Compound & Space group & Case & Theory & Remark & WF [eV] \\
\hline
In2 La3 Mg3 Pd1 & - & (10-10)-oriented film, roughly 13 angstroms thick, using the ordered phase's crystallographic axes, outermost indium atoms replaced by tin & r²SCAN & - & 2.96 \\
Ni2 Y1 Zn4 & I4/mmm & (101) surface plane, thickness t = 11.7 Å & GGA-PBEsol & - & 4.65 \\
MgYPd & - & (001) film, about 13 Å thick (on the ordered crystal's own axes), with La for the outermost Y & HSE & - & 2.70 \\
Ca3 Ga3 Ge1 Pd2 & P-62m & (10-10) surface plane, thickness t = 12.6 Å & GGA-PBEsol & - & 2.91 \\
Ga1 Pt2 Y1 & P63/mmc & (11-20) surface plane, thickness t = 10.8 Å & r2SCAN-L & - & 3.87 \\
Au2 Pd1 Sn1 & I-4m2 & (100) surface plane, thickness t = 8.2 Å & HSE & - & 4.66 \\
La4 Se5 Sr1 & I4/mmm & (110) surface plane, thickness t = 6.0 Å & HSE & - & 2.40 \\
Hf1 O8 Ti2 W1 & - & (100)-oriented film, thickness ≈ 10 Å, indexed as {100} in the underlying tetragonal cell, Se substituted for the outermost O & HSE & doubtful & 5.53 \\
Au5 Ta1 & P-62m & (10-10) surface plane, thickness t = 8.5 Å & HSE12s & - & 5.27 \\
Co4 Ni1 & C2/m & (100) surface plane, thickness t = 10.6 Å & GGA-PBEsol & - & 4.63 \\
Sc4Zn3Si & R-3m & (10-10) surface, 5.4 Å film & GGA-PBEsol & - & 3.46 \\
Co2 Ga2 Ge1 & P-3m1 & (10-10) surface plane, thickness t = 10.2 Å & HISS+SOC & doubtful: the cells may be in different spin or electronic states, so their differences needn't come from the stated change & 4.39 \\
BaNi2Si & Pmmn & (100) surface, 10.0 Å film & LDA & - & 2.91 \\
B2 C1 Ir2 La1 & I4/mmm & (100) surface plane, thickness t = 5.8 Å & r²SCAN & - & 4.17 \\
ordered Mg0.2Zn0.8Zr & P4/mmm & (101) surface plane, thickness t = 13.0 Å & HSE & - & 3.85 \\
Ga1 Hf2 In4 & P4/mbm & (100) surface plane, thickness t = 5.0 Å & r²SCAN & - & 4.28 \\
Ge1 Pt1 Si2 Zr2 & - & (100)-oriented film, roughly 8 angstroms thick, using the ordered phase's crystallographic axes, outermost germanium atoms replaced by tin & HSE12 & doubtful: this k-mesh is coarse for a metal & 4.18 \\
Ru1 Si2 Ti2 & - & (100)-oriented film, roughly 9 angstroms thick, using the ordered phase's crystallographic axes, outermost titanium atoms replaced by tantalum & rev-vdW-DF2 & - & 4.60 \\
MnFeAl2 & I-4m2 & (100) surface, 3.6 Å film & r²SCAN & doubtful & 3.77 \\
NbRh2Al & - & (110) film, about 8 Å thick, with Sn for the outermost Al & r²SCAN & - & 4.42 \\
Ag5 Mg1 Sr1 & - & (100)-oriented film, ca. 7 Å thick, outermost silver exchanged for copper & HSE & - & 3.85 \\
Cr2 V3 W3 & - & (010)-oriented film, thickness ≈ 8 Å, indexed as {110} in the underlying tetragonal cell, Nb substituted for the outermost V & HSE & - & 4.85 \\
Ga2 Pd1 Ru1 & P4/mmm & (110) surface plane, thickness t = 6.5 Å & r²SCAN & - & 4.78 \\
Mn2 Ta1 Ti3 & - & (101)-oriented film, roughly 11 angstroms thick, using the ordered phase's crystallographic axes, outermost manganese atoms replaced by rhenium & HSE & - & 4.04 \\